Computed values

With r²SCAN, we obtain for the rhombohedral gadolinium tungsten oxide Gd6WO12(21-31) surface (R-3, #148) an E_surf of 0.95 J/m².
With r²SCAN, we obtain for a (114) slab of tetragonal TaGa2 intermetallic (I41/amd, #141) an E_surf of 1.25 J/m².
Calculations on the baddeleyite-type NbON(011) surface (P21/c, #14) with r2SCAN+rVV10 yield an E_surf of 1.92 J/m².
With r2SCAN+rVV10, we obtain for the (101) surface of As2S3 (Pnma) an E_surf of 0.23 J/m².
Calculations on the tetragonal hafnium tantalum nitride HfTaN(210) surface (P4/nmm, #129) with GGA-PBEsol yield an E_surf of 2.48 J/m².
Calculations on the monoclinic Zn2NiSeO6(22-1) surface (C2/c, #15) with r2SCAN+U yield an E_surf of 0.99 J/m².
Calculations on the tetragonal lanthanum niobium germanide LaNb2Ge2(001) surface (I4/mmm, #139) with GGA-PBEsol yield an E_surf of 1.68 J/m².
Calculations on the hexagonal barium chromium selenide Ba3CrSe5(10-11) surface (P63/mcm, #193) with r²SCAN (remark: perhaps lowered by a distortion) yield an E_surf of 0.53 J/m².
Calculations on the orthorhombic Sc4GeS2(131) surface (Cmcm, #63) with r²SCAN yield an E_surf of 1.07 J/m².
Calculations on the orthorhombic cerium vanadium oxide CeV2O5(111) surface (Pbam, #55) with r²SCAN yield an E_surf of 1.15 J/m².
With r²SCAN, we obtain for the hexagonal Sc2CSb(10-12) surface (P63/mmc, #194) an E_surf of 1.20 J/m².
Calculations on the (331) surface of Y2Ir2O7 (Fd-3m) with r²SCAN yield an E_surf of 1.72 J/m².